Cu2BaKTe4 (I4mm) | r²SCAN+rVV10 | optical transmission window width above the lowest-energy plasmon 0.22 eV | hyperbolic bandwidth 1.63 eV | chroma √(a*² + b*²) 35 | CIE 1976 lightness (L*) 53 | color coordinate a* 33 | color coordinate b* -8
NiAs-type scandium monotelluride | r²SCAN | optical transmission window width above the lowest-energy plasmon 0.00 eV | hyperbolic bandwidth 0.00 eV | chroma √(a*² + b*²) 7 | CIE 1976 lightness (L*) 53.2 | color coordinate a* 4 | color coordinate b* -6
Y5Se7 (C2/m) | r²SCAN+rVV10 | optical transmission window width above the lowest-energy plasmon 0.11 eV | hyperbolic bandwidth 0.54 eV | chroma √(a*² + b*²) 9 | CIE 1976 lightness (L*) 52 | color coordinate a* -1 | color coordinate b* -9
Li2Ti3O6 (Fddd) | r²SCAN | optical transmission window width above the lowest-energy plasmon 0.77 eV | hyperbolic bandwidth 0.32 eV | chroma √(a*² + b*²) 21 | CIE 1976 lightness (L*) 27 | color coordinate a* -9 | color coordinate b* -20
Nb25Ca4O40 (P2/m) | r²SCAN | optical transmission window width above the lowest-energy plasmon 0.00 eV | hyperbolic bandwidth 0.00 eV | chroma √(a*² + b*²) 4 | CIE 1976 lightness (L*) 68 | color coordinate a* -2 | color coordinate b* 4
YCBr (C2/m) | r²SCAN | optical transmission window width above the lowest-energy plasmon 0.10 eV | hyperbolic bandwidth 2.11 eV | chroma √(a*² + b*²) 16 | CIE 1976 lightness (L*) 63 | color coordinate a* 2 | color coordinate b* 16
KNd2S3 (P63/mmc) | r²SCAN | optical transmission window width above the lowest-energy plasmon 0.16 eV | hyperbolic bandwidth 1.00 eV | chroma √(a*² + b*²) 24 | CIE 1976 lightness (L*) 53 | color coordinate a* 14 | color coordinate b* 20
NbTiN2 (P4/mmm) | r²SCAN | optical transmission window width above the lowest-energy plasmon 0.00 eV | hyperbolic bandwidth 0.00 eV | chroma √(a*² + b*²) 12 | CIE 1976 lightness (L*) 94.4 | color coordinate a* -2 | color coordinate b* 12
TiOBr (Pmmn) | r²SCAN | optical transmission window width above the lowest-energy plasmon 0.31 eV | hyperbolic bandwidth 1.89 eV | chroma √(a*² + b*²) 40 | CIE 1976 lightness (L*) 59 | color coordinate a* 27 | color coordinate b* 30
InSr4O5 (I4) | r²SCAN+rVV10 | optical transmission window width above the lowest-energy plasmon 1.55 eV | hyperbolic bandwidth 1.12 eV | chroma √(a*² + b*²) 7 | CIE 1976 lightness (L*) 42 | color coordinate a* 0.00 | color coordinate b* -7
Ba6Sb3O2 (I4/mmm) | r²SCAN | optical transmission window width above the lowest-energy plasmon 0.90 eV | hyperbolic bandwidth 0.00 eV | chroma √(a*² + b*²) 5 | CIE 1976 lightness (L*) 56 | color coordinate a* -4 | color coordinate b* -3
Sr2Ta5O9 (P4/mmm) | r²SCAN | optical transmission window width above the lowest-energy plasmon 0.00 eV | hyperbolic bandwidth 0.62 eV | chroma √(a*² + b*²) 7 | CIE 1976 lightness (L*) 60 | color coordinate a* 6 | color coordinate b* -3
SnHo3Te2 (C2/m) | r²SCAN | optical transmission window width above the lowest-energy plasmon 0.00 eV | hyperbolic bandwidth 0.00 eV | chroma √(a*² + b*²) 2 | CIE 1976 lightness (L*) 67 | color coordinate a* -1 | color coordinate b* 2
TaSmN2 (Pnma) | r²SCAN | optical transmission window width above the lowest-energy plasmon 0.00 eV | hyperbolic bandwidth 0.00 eV | chroma √(a*² + b*²) 13 | CIE 1976 lightness (L*) 71 | color coordinate a* 9 | color coordinate b* 10
Bi4Pr5Te (I4/m) | r²SCAN | optical transmission window width above the lowest-energy plasmon 0.00 eV | hyperbolic bandwidth 0.00 eV | chroma √(a*² + b*²) 0.0 | CIE 1976 lightness (L*) 69 | color coordinate a* 0.00 | color coordinate b* 0.0
AuGeTe (Pmn2_1) | r²SCAN | optical transmission window width above the lowest-energy plasmon 0.00 eV | hyperbolic bandwidth 0.56 eV | chroma √(a*² + b*²) 3 | CIE 1976 lightness (L*) 78 | color coordinate a* -3 | color coordinate b* 0.0